Simulation summary

At the r²SCAN+rVV10//rev-vdW-DF2 level, Ta(NH)Br5 adsorbed on the N-terminated (10-11) surface of ε-TaN (remark: the same calculation in rev-vdW-DF2 missed its lab check; some starts fell apart, so it may be short-lived) shows a formation energy referenced to solid Ta and gas-phase HBr, NH3 and H2 of -9.27 eV.
According to PBEsol, the band of the O-H stretch of weakly hydrogen-bonded OH bonded to two Al (mixed with the O-H stretch of hydrogen-bonded OH bonded to two Al; one mode per cell) at the reacting site before the step O-H* + O-MoF5* → (O)2MoF4* + HF (earlier: MoF6 binds at O-H and loses F as HF) on hydroxylated α-Al2O3(0001), with 15.3 bridging OH per nm² (1.4 nm² cell) (remark: not checked against measurements) has an IR band intensity per simulation cell (electric field along the surface normal) of 16 km/mol.
According to r²SCAN on HSE06 geometries, iron incorporated on the zirconium sublattice in m-zirconia (charge 0, spin 2, about C1 symmetry, nucleus: O with 1 Fe at 2.00 Å and 3 Zr at 2.20 to 2.36 Å, 2.0 Å from the atom with the most spin) (remark: the ground state is unsure) has an oxygen-17 quadrupole coupling constant (QCC) of -4.01 MHz and a Voronoi spin population of the atom of 0.005 electrons.
At the r²SCAN+rVV10 level, the reaction AsH3(g) → AsH2* + H* (dissociative adsorption; AsH2 goes to the In atom and H to the P atom) at the two atoms of one dimer (bare In and bare P) on adsorbate-free InP(001) in the 2×4 mixed-dimer structure (slab model with a 2.77 nm² lateral cell) (remark: not checked against measurements) shows an adsorption energy before reaction (negative if bound) of -0.51 eV and a ΔE_rxn from the separated reactants to the product of -1.05 eV.
According to r²SCAN+rVV10, a t-HfO2 (001) slab in vacuum (P42/nmc, 6 cation layers) (Miller indices referred to a 3.6 × 3.6 × 5.2 Å cell, 2 H2O adsorbed per 25 Å² surface cell on each side) (remark: not checked against measurements; the film left that phase as it relaxed, and what it became depends on the search; sensitive to the arrangement of H) has an effective coordination number in cation layer 1, counted from the surface with the higher vacuum level of 6.4, an effective coordination number in cation layer 2, counted from the surface with the higher vacuum level of 6.6, an effective coordination number in cation layer 3, counted from the surface with the higher vacuum level of 6.6, an effective coordination number in cation layer 4, counted from the surface with the higher vacuum level of 6.6, an effective coordination number in cation layer 5, counted from the surface with the higher vacuum level of 6.6 and an effective coordination number in cation layer 6, counted from the surface with the higher vacuum level of 6.3.
At the PBEsol + Landauer transport level, the Σ3 CSL asymmetric tilt boundary in bcc W (GB planes (77-8) and (-1-14), rotation axis [1-10]) (remark: the same calculation in r2SCAN missed its lab check) shows a specific resistance of 1.09 fΩ m², an average probability that an electron coming from the (77-8) grain is reflected of 49.9 %, an average probability that an electron coming from the (-1-14) grain is reflected of 51.2 % and a ballistic Landauer conductance per unit area of 0.4642 ×10¹⁵ S/m².
According to r²SCAN, rhodium (Fm-3m) (uniaxial tension along [100] superimposed on a constant hydrostatic tensile stress of 2 GPa, other stress components relaxed, stress and strain relative to the hydrostatic state) (remark: run without spin, though a magnetic state lies lower at the highest stress; past the first instability in r2SCAN) has a true stress at 27.5% elongation of 34.9 GPa, a true stress at 30% elongation of 35.0 GPa, a true stress at 32.5% elongation of 34.7 GPa and a true stress at 35% elongation of 34.3 GPa.
According to r²SCAN, a Zn atom (bonded to 3 O; to 4 O without the defect; 1.80 Å from the defect) at an O vacancy (charge +2; the missing O was bonded to 1 In, 1 Ga and 1 Zn; nearest metals Ga at 1.8 Å, Zn at 1.8 Å, In at 2.2 Å, Zn at 2.8 Å and Zn at 3.3 Å) in low-density non-crystalline InGaZnO4 (mass density 5.53 g/cm³) (remark: such values missed their lab check; a learned potential made the glass) has a ⁶⁷Zn C_Q of 55.6 MHz and an EFG tensor asymmetry of 0.18.